1. TaPd6Bi (No. 123), neutral palladium monovacancy (next to 8 Pd and 4 Ta), 32-atom supercell: r²SCAN+SOC density of states within about 0.4 eV of the Fermi level 0.497 states/eV per atom
2. SbSeCl (No. 166): r²SCAN+rVV10 calculated widest gap near the Fermi level 0.948 eV, calculated gap between filled and empty levels 0.948 eV
3. CaMgHg2Zn3S7 (Cm): HSE calculated band gap 2.39 eV
4. Ir2Ni8Zn (No. 12): r²SCAN lattice constant a 12.75 Å, lattice constant b 3.595 Å, lattice constant c 5.685 Å
5. BaPdP (No. 187): sX-LDA calculated band gap 0.00 eV
6. SrLaO (P-1): GGA-PBEsol density of states within about 0.4 eV of the Fermi level 0.996 states/eV per atom
7. MgAl2O4 (No. 141), substitutional iron impurity at the magnesium site, 1/4 substitution: PBEsol+DMFT largest lasting moment of a d shell in the paramagnet 3.848 μB, largest instantaneous moment of a d shell 3.868 μB
8. La5As4Bi (R-3m), (11-20) surface, 8.7 Å film: HSE electron affinity 3.22 eV
9. La3Pt7Ag2 (No. 12), neutral silver monovacancy, 36-atom cell, μi = μi(pure element): GGA-PBEsol (remark: doubtful: a reported test of magnetic order or of stability may not show what is said of it) defect formation energy 0.28 eV
10. In2AlGaO6 (No. 8): r²SCAN+D3(BJ) energy of formation -2.23 eV/atom
11. Fe3PdNi6 (P21/m), (001) surface, 8.2 Å film: r²SCAN density of states within about 0.2 eV of the Fermi level 0.728 states/eV per atom, spin polarisation near the Fermi level -60.49 %, largest spin moment on one atom 3.262 μB
12. SrPt2Si (No. 180), (11-20) facet, 10.3 Å thick film: r²SCAN work function 3.69 eV
13. Ti4SnBiN2 (No. 187), (11-20) facet, 8.0 Å thick film: AM05 density of states within about 0.2 eV of the Fermi level 0.639 states/eV per atom
14. CaPb7Se8 (No. 123), dopants far apart: revTPSS (remark: doubtful: it includes the strain energy of another functional's geometry) interaction energy of the pair (negative for attraction) -0.037 eV
15. TiCoNiCu (P4mm), (110) surface, 4.2 Å film: DFT-LDA (remark: doubtful: it includes the strain energy of another functional's geometry) surface energy 2.17 J/m2
16. Hf5ZrN6 (No. 155), neutral nitrogen self-interstitial, 48-atom cell, μi = μi(pure element): r²SCAN+SOC (remark: doubtful: it includes the strain energy of another functional's geometry) defect formation energy 2.80 eV